First-principles data

Crystal & Symmetry & System & Method & Result & experiment \\
\hline
2H delafossite CuAlO$_2$ & - & chromium-on-copper substitution, under the most favorable growth conditions for the defect & r2SCAN with HSE06 band edges & midgap formation energy 3.43 eV & - \\
Zn2GeSiN4 & P21 & (10-1) surface, ending in N (out of ZnN) over Zn (out of ZnN) and Zn, from the bulk band edges & r2SCAN meta-GGA & E$_{vac}$ − E$_{VBM}$ 6.71 eV & - \\
La$_6$P$_2$Se$_3$S (100) surface & C2/m & terminated by La$_2$PSe over La$_2$SeS & r2SCAN+rVV10 & mean tensile surface stress (τ$_{11}$ + τ$_{22}$)/2 1.2 N/m & - \\
BaTiO$_3$ (10$\bar{1}$0) surface & P6$_3$/mmc & terminated by a half layer of Ba$_2$O$_2$ over 2 O, from the bulk band edges & HSE06 hybrid DFT & CBM depth below vacuum 1.73 eV & BaTiO3 (phase not stated): electron affinity 3.82 eV (conduction band minimum relative to vacuum) \\